Calculated properties

Calculations on the Vac_O-Ge_Al associate in corundum (Al₂O₃) (net spin 1 μB at charge 0 and 0 μB at charge -1) with HISS (remark: such barriers missed their lab check, and real ones can be far lower) yield an Eb,n (classical, CC diagram, q = 0 before capture) of 0.34 eV and a non-radiative electron-capture barrier by Marcus theory, starting from charge state 0 of 0.31 eV.
With DFT-HSE06, we obtain for the Si_Hf-Nb_Hf associate in monoclinic HfO₂ in #14 (net spin 1 μB at charge +2 and 0 μB at charge +1) (remark: the same atoms are lower as another defect; the host also self-traps holes; such barriers missed their lab check, and real ones can be far lower) a classical h⁺ capture barrier (CCD curve crossing, q_initial = +1) of 0.12 eV.
Calculations on an Al_Si center in zircon-type ZrSiO₄ (net spin 1 μB at charge 0 and 0 μB at charge -1) with HISS (remark: the same atoms are lower as another defect; from an extrapolated curve; such barriers missed their lab check, and real ones can be far lower) yield a classical h⁺ capture barrier (CCD curve crossing, q_initial = -1) of 0.01 eV and a nonradiative hole capture barrier in the Marcus approximation, charge state -1 before capture of 0.01 eV.
Calculations on the Hᵢ-Mn_Ga associate in wurtzite GaN (net spin 4 μB at charge +1 and 5 μB at charge 0) with DFT-r2SCAN (remark: from an extrapolated curve; such barriers missed their lab check, and real ones can be far lower) yield a classical h⁺ capture barrier (CCD curve crossing, q_initial = 0) of 0.06 eV.
Calculations on a C_O center in bixbyite In₂O₃ (net spin 0 μB at charge +6 and 1 μB at charge +5) with HISS (remark: it has rearranged away from the named sites; one charge is never the lowest (negative U); an unsure charge correction; the host also self-traps holes; such barriers missed their lab check, and real ones can be far lower) yield a classical h⁺ capture barrier (CCD curve crossing, q_initial = +5) of 0.37 eV.
Calculations on an Au_Hf center in ordered Hf₀.₅Zr₀.₅O₂ in #7 (net spin 0 μB at charge -1 and 1 μB at charge -2) with HISS (remark: such barriers missed their lab check, and real ones can be far lower) yield an Eb,n (classical, CC diagram, q = -1 before capture) of 0.38 eV and a non-radiative electron-capture barrier by Marcus theory, starting from charge state -1 of 0.39 eV.
With HISS, we obtain for Ga on Al's site next to a vacancy of N in wurtzite AlN in P63mc (net spin 0 μB at charge +3 and 1 μB at charge +2) (remark: such barriers missed their lab check, and real ones can be far lower) a classical h⁺ capture barrier (CCD curve crossing, q_initial = +2) of 0.01 eV and a nonradiative hole capture barrier in the Marcus approximation, charge state +2 before capture of 0.00 eV.
With DFT-r2SCAN, we obtain for Se on As's site next to a vacancy of As in zinc-blende GaAs in F-43m (net spin 1 μB at charge -1 and 0 μB at charge -2, in a metastable form at charge -1) (remark: one charge is never the lowest (negative U); the same atoms are lower as another defect; it has rearranged away from the named sites; from an extrapolated curve; such barriers missed their lab check, and real ones can be far lower) a classical h⁺ capture barrier (CCD curve crossing, q_initial = -2) of 0.61 eV.
With DFT-HSE06, we obtain for the Vac_O-Mg_Si associate in alpha-quartz SiO₂ in #154 (net spin 1 μB at charge +1 and 0 μB at charge 0) (remark: the carrier moves to other atoms on the way, and a lower barrier may exist; such barriers missed their lab check, and real ones can be far lower) a classical h⁺ capture barrier (CCD curve crossing, q_initial = 0) of 0.11 eV and a nonradiative hole capture barrier in the Marcus approximation, charge state 0 before capture of 0.01 eV.
With DFT-r2SCAN, we obtain for Al on C's site in 4H-SiC in P63mc (on the quasi-cubic site of C, net spin 2 μB at charge +3 and 1 μB at charge +2) (remark: the spin is unsure; the same atoms are lower as another defect; from an extrapolated curve; such barriers missed their lab check, and real ones can be far lower) an Eb,n (classical, CC diagram, q = +3 before capture) of 1.95 eV.
Calculations on an Al_Ti center in anatase TiO₂ (net spin 2 μB at charge +1 and 1 μB at charge 0) with DFT-HSE06 (remark: the same atoms are lower as another defect; the host also self-traps holes; from an extrapolated curve; such barriers missed their lab check, and real ones can be far lower) yield a classical h⁺ capture barrier (CCD curve crossing, q_initial = 0) of 0.05 eV and a nonradiative hole capture barrier in the Marcus approximation, charge state 0 before capture of 0.07 eV.
With HISS, we obtain for Re substituting for Sn in rutile SnO₂ (net spin 1 μB at charge +2 and 2 μB at charge +1) (remark: such barriers missed their lab check, and real ones can be far lower) an Eb,n (classical, CC diagram, q = +2 before capture) of 0.31 eV, a non-radiative electron-capture barrier by Marcus theory, starting from charge state +2 of 0.26 eV, a classical h⁺ capture barrier (CCD curve crossing, q_initial = +1) of 0.33 eV and a nonradiative hole capture barrier in the Marcus approximation, charge state +1 before capture of 0.33 eV.
Calculations on a Vac_N center in zinc-blende BN (net spin 0 μB at charge +3 and 1 μB at charge +2) with DD-r2SCAN (remark: such barriers missed their lab check, and real ones can be far lower) yield a classical h⁺ capture barrier (CCD curve crossing, q_initial = +2) of 0.00 eV and a nonradiative hole capture barrier in the Marcus approximation, charge state +2 before capture of 0.00 eV.
With DFT-r2SCAN, we obtain for the Niᵢ-Ga_Si associate in Si-I (net spin 1 μB at charge 0 and 0 μB at charge -1) (remark: from an extrapolated curve; such barriers missed their lab check, and real ones can be far lower) a classical h⁺ capture barrier (CCD curve crossing, q_initial = -1) of 0.33 eV.
Calculations on a Ni_Zr center in m-ZrO₂ (net spin 2 μB at charge +2 and 1 μB at charge +1, in a metastable form at charge +2) with DD-r2SCAN (remark: the same atoms are lower as another defect; the host also self-traps holes; from an extrapolated curve; such barriers missed their lab check, and real ones can be far lower) yield a classical h⁺ capture barrier (CCD curve crossing, q_initial = +1) of 0.04 eV and a nonradiative hole capture barrier in the Marcus approximation, charge state +1 before capture of 0.05 eV.
Calculations on a Re_Ga center in beta-Ga₂O₃ in #12 (on the Ga site with 6 O neighbours at a mean 2.00 Å, net spin 2 μB at charge +2 and 3 μB at charge +1) with DD-r2SCAN (remark: the carrier changes its orbital on the way; the host also self-traps holes; from an extrapolated curve; such barriers missed their lab check, and real ones can be far lower) yield a classical h⁺ capture barrier (CCD curve crossing, q_initial = +1) of 0.35 eV.
Calculations on Al on Si's site next to Si on N's site in beta-Si3N4 in P63/m (on the N site with 3 Si neighbours at a mean 1.74 Å, net spin 0 μB at charge 0 and 1 μB at charge -1, in a metastable form at charge 0) with DD-r2SCAN (remark: a lower electronic state was found; one charge is never the lowest (negative U); the pair isn't bound at some charges; from an extrapolated curve; such barriers missed their lab check, and real ones can be far lower) yield a classical h⁺ capture barrier (CCD curve crossing, q_initial = -1) of 2.20 eV.